transition-state theory on rev-vdW-DF2//r2SCAN+rVV10 run on a-HfO2 (6.7 OH/nm²), reaction O-H* + ZrCp(NMe2)3 → O-Zr(C5H5)(NMe2)2* + HNMe2 (ZrCp(NMe2)3 = (cyclopentadienyl)tris(dimethylamido)zirconium) at a full inhibitor layer of butanethiol (bound by BuSH + OH* → C4H9S* + H2O; 3.3 per nm²), less one molecule per cell,, 1.19 nm² supercell, gas pressure 10 Pa (remark: not checked against measurements; an unconfirmed saddle; one patch of a glass that a learned potential made; with estimated vibrations) finished: Arrhenius activation energy of the surface reaction starting from the adsorbed state at 250 °C = 0.41 eV, log10 k_fwd (k_fwd in s⁻¹, adsorbed reactant) at 250 °C = 6.4, log10 of the backward rate constant (s⁻¹) at 250 °C = 7.4, log10 γ (γ = reaction probability per collision) at 250 °C = -4.9
transition-state theory on r2SCAN+rVV10 run on SiOCH model surface of methylated a-SiO2 (2.8 Si-CH3/nm², 1.4 OH/nm²), reaction O-H* + Co(iPr-amd)2 → O-Co(iPr-amd)* + HiPr-amd (Co(iPr-amd)2 = bis(N,N'-diisopropylacetamidinato)cobalt), 1.45 nm² supercell, gas pressure 10 Pa (remark: this method missed its lab check on sticking probabilities; one patch of a glass that a learned potential made; the slab may have a lower form) finished: Arrhenius activation energy of the surface reaction starting from the adsorbed state at 250 °C = 0.15 eV, lg(A/s⁻¹) for the forward reaction of the adsorbed reactant, T = 250 °C = 11.8, log10 k_fwd (k_fwd in s⁻¹, adsorbed reactant) at 250 °C = 10.3, log10 of the backward rate constant (s⁻¹) at 250 °C = 6.9, log10 γ (γ = reaction probability per collision) at 250 °C = -0.4
transition-state theory on optB88-vdW//r2SCAN+rVV10 run on bare Cu(111), reaction [C2H4S2]H* + HfCl4 → [C2H4S2]HfCl3* + HCl at a full inhibitor layer of 1,2-ethanedithiol (bound by ethanedithiol → C2H5S2* + ½ H2; 6.1 per nm²), less one molecule per cell,, 1.48 nm² cell, gas at 10 Pa (remark: not checked against measurements; from a constrained structure, not a true saddle; the products lie above the transition state; the reference layer relaxed to a lower form; with estimated vibrations) finished: Arrhenius activation energy of the surface reaction starting from the adsorbed state at 250 °C = 0.93 eV, log10 k_fwd (k_fwd in s⁻¹, adsorbed reactant) at 250 °C = 4.1, log10 γ (γ = reaction probability per collision) at 250 °C = -3.5
transition-state theory on r2SCAN+rVV10 run on bare TiN(100), reaction RuCpEt(CO)2 → Ru(C5H5)(CO)2* + Et* (RuCpEt(CO)2 = dicarbonyl(cyclopentadienyl)(ethyl)ruthenium), 1.16 nm² cell, gas at 10 Pa (remark: this method missed its lab check on sticking probabilities; a structure isn't fully relaxed) finished: Arrhenius activation energy of the surface reaction starting from the adsorbed state at 250 °C = 1.43 eV, lg(A/s⁻¹) for the forward reaction of the adsorbed reactant, T = 250 °C = 15.3, log10 k_fwd (k_fwd in s⁻¹, adsorbed reactant) at 250 °C = 1.5, log10 of the backward rate constant (s⁻¹) at 250 °C = -6.0, log10 γ (γ = reaction probability per collision) at 250 °C = -1.4